{"compound": "Sc3YO6", "space_group": "P21/m", "system": "temperature: 300, carriers: electrons, doping: 19", "method": "AMSET in r2SCAN with spin-orbit coupling", "mobility of electrons at 300 K by AMSET [cm²/(V s)]": 45, "Seebeck coefficient with 10¹⁹ electrons per cm³ at 300 K by AMSET [μV/K]": -261, "peak power factor with electrons at 300 K by AMSET [μW/(cm K²)]": 6.3}
{"compound": "ZrS2", "space_group": "P-3m1", "system": "temperature: 300, carriers: electrons, doping: 19", "method": "AMSET in r2SCAN with spin-orbit coupling", "mobility of electrons at 300 K by AMSET [cm²/(V s)]": 36, "Seebeck coefficient with 10¹⁹ electrons per cm³ at 300 K by AMSET [μV/K]": -336, "peak power factor with electrons at 300 K by AMSET [μW/(cm K²)]": 28.9, "experiment": "electron mobility 4.3 cm²/(V s) (C6 (CdI2 type), single crystal, 1.1e+18 carriers per cm³, in the basal plane, 298 K, Hall mobility, n-type)"}
{"compound": "orthorhombic Mo3Y2O12", "space_group": "Pbcn", "system": "temperature: 300, carriers: electrons, doping: 19", "method": "AMSET in r2SCAN with spin-orbit coupling", "mobility of electrons at 300 K by AMSET [cm²/(V s)]": 5, "Seebeck coefficient with 10¹⁹ electrons per cm³ at 300 K by AMSET [μV/K]": -371, "peak power factor with electrons at 300 K by AMSET [μW/(cm K²)]": 5.5}